First-principles data

1. Cu3In2GaSe6 in C2: r2SCAN+rVV10 bulk modulus B 67 GPa